Computed values

compound, space group, theory, remark, lowest ω_opt(Γ) (< 0 if imaginary) [cm^-1]
Cu2Cr, I4/mmm, SG4, not the ground state; doubtful, 143.6
HfZrTi2Ni2Ru2, P-4m2, DFT (PBEsol), -, 70.78
HfZrW2Si4, Pmmm, PET-OMat-S (machine-learned potential), -, -144.8
SnCo3Mn2, Cmmm, PET-OMat-S (machine-learned potential), -, 106.6